First-principles data

1. Pt₂Ir₃Co₂ (Cmmm, no. 65), Mössbauer signal from 193Ir nuclei: r2SCAN meta-GGA average isomer shift relative to Ir metal 0.27 mm/s
2. C₁₅H₁₅N₃S (P1̄, no. 2): r²SCAN+rVV10 mean Bader charge on carbon atoms 0.09 e, mean Bader charge on hydrogen atoms 0.11 e, mean Bader charge on nitrogen atoms -0.99 e, mean Bader charge on sulfur atoms -0.05 e